DD-RSH-CAM with spin-orbit coupling predicts that O4SnZr (No. 13) has a computed band gap E_g of 6.5 eV. an optimally tuned hybrid (PBE-based) predicts that M'-HoO4Ta (remark: 4f levels left out) has a computed difference between the minimum direct gap and the fundamental gap with the optimally tuned hybrid functional of 0.41 eV, a tuned percentage of short-range HF exchange of 25.5 % and a second central moment of the Wannier function used in the tuning procedure of 1.11 Å².